We ran r2SCAN+rVV10 on SiHMe3 adsorbed on bare GaAs(110) (coverage 0.74 per nm², intact) and found that its shortest bond from adsorbate H to surface Ga is 1.92 Å, its largest change in Si-H bond length on adsorption is 0.056 Å and its largest change in Si-C bond length on adsorption is -0.011 Å.